K4CrS4 (P42/nmc) by r2SCAN+rVV10 -> avg. Bader vol. (K) 22.4 Å³, avg. Bader vol. (Cr) 10.2 Å³, avg. Bader vol. (S) 38.5 Å³
(N2H5)(H2PO4) (P212121) by r2SCAN+rVV10 -> avg. Bader vol. (P) 2.9 Å³, avg. Bader vol. (O) 16.9 Å³, avg. Bader vol. (N) 13.2 Å³, avg. Bader vol. (H) 2.2 Å³
Cs$_{2}$Rb$_{3}$TlF$_{6}$ (#12) by r2SCAN meta-GGA -> avg. Bader vol. (Cs) 34.4 Å³, avg. Bader vol. (Rb) 26.5 Å³, avg. Bader vol. (Tl) 30.9 Å³, avg. Bader vol. (F) 17.7 Å³
Na$_{3}$FeTe$_{2}$O$_{9}$ (#12) by r2SCAN+U -> avg. Bader vol. (Na) 8.4 Å³, avg. Bader vol. (Fe) 7.2 Å³, avg. Bader vol. (Te) 8.2 Å³, avg. Bader vol. (O) 13.8 Å³